tetragonal BaCuSF [P4/nmm, no. 129] was studied in DFT (PBEsol), where its softest optical mode frequency at q = 0 (negative if unstable) equals 54.69 cm^-1, its mean electronic dielectric constant ε∞ equals 5.748 and its directionally averaged long-wavelength refractive index equals 2.398. rhombohedral Li8PbO6 [R-3, no. 148] ([1-100], [0001] shear strain component = +6.75%) was studied in DFT (PBEsol), where its softest optical mode frequency at q = 0 (negative if unstable) equals 164.4 cm^-1, its mean electronic dielectric constant ε∞ equals 3.704 and its directionally averaged long-wavelength refractive index equals 1.925. Within MACE-MPA-0 (machine-learned potential), orthorhombic YGa2N3 [Immm, no. 71] is found to have a softest optical mode frequency at q = 0 (negative if unstable) of -259.3 cm^-1. Within MACE-MPA-0 (machine-learned potential), trigonal SrCeO3 [P3m1, no. 156] is found to have a softest optical mode frequency at q = 0 (negative if unstable) of 101.7 cm^-1. Within DFT (PBEsol), Sn3PtS7Se [R3m] (+0.5% uniaxial strain along [0001]) is found to have a softest optical mode frequency at q = 0 (negative if unstable) of 62.94 cm^-1. Within DFT (PBE), YSc2InN4 [I-4m2] (-1% biaxial strain in the (001) plane) is found to have a softest optical mode frequency at q = 0 (negative if unstable) of 131.9 cm^-1. Within PET-OMAD-S+D3(BJ) (machine-learned potential), rhombohedral Cd2I3Cl [R-3m, no. 166] is found to have a softest optical mode frequency at q = 0 (negative if unstable) of 36.64 cm^-1. orthorhombic GdScAlN3 [Imm2, no. 44] was studied in PET-OMat-S+D3(BJ) (machine-learned potential), where its softest optical mode frequency at q = 0 (negative if unstable) equals -238.5 cm^-1.